DFT results

crystal, symmetry, theory, result
MnP-type RuP, -, r2SCAN meta-GGA, ΔEf -0.63 eV per atom
Al1 Ru2 Th2, "Immm, #71", r2SCAN meta-GGA, net magnetization 0.00 Bohr magnetons per atom